Calculated properties

Calculations on trigonal Mg3W2Mo2N8H2 (0001) (P-3m1) with HSE06, as a correction to r2SCAN+rVV10 yield an IP (HSE06, most stable facet) of 1.59 eV and an electron affinity χ calculated with HSE06 of 0.65 eV.
With HSE06, as a correction to r2SCAN+rVV10, we obtain for monoclinic Cd6(OH)S5Cl (001) (P21/m) an IP (HSE06, most stable facet) of 7.60 eV and an electron affinity χ calculated with HSE06 of 5.27 eV.
Calculations on trigonal CdPtW3Se12 (0001) (P312) with HSE06, as a correction to r2SCAN+rVV10 (remark: the crystal distorts in a learned potential) yield an IP (HSE06, most stable facet) of 5.74 eV and an electron affinity χ calculated with HSE06 of 4.67 eV.
With HSE06, as a correction to r2SCAN+rVV10, we obtain for tetragonal Ge7Se12F4 (001) (P-4) an IP (HSE06, most stable facet) of 7.84 eV and an electron affinity χ calculated with HSE06 of 5.29 eV.
With HSE06, as a correction to r2SCAN+rVV10, we obtain for the (0001) surface of ZnSnS2Cl2 (P-3m1) an IP (HSE06, most stable facet) of 7.27 eV and an electron affinity χ calculated with HSE06 of 4.81 eV.
With HSE06, as a correction to r2SCAN+rVV10, we obtain for orthorhombic Hf(CN2)2 (010) (Pbcn) an IP (HSE06, most stable facet) of 7.53 eV and an electron affinity χ calculated with HSE06 of 3.40 eV.
Calculations on orthorhombic SrCa2ONF (001) (Pnma) with HSE06, as a correction to r2SCAN yield an IP (HSE06, most stable facet) of 3.26 eV and an electron affinity χ calculated with HSE06 of -0.08 eV.
Calculations on monoclinic Li2CdSnS4 (001) (C2/m) with HSE06, as a correction to r2SCAN+rVV10 yield an IP (HSE06, most stable facet) of 6.82 eV and an electron affinity χ calculated with HSE06 of 4.09 eV.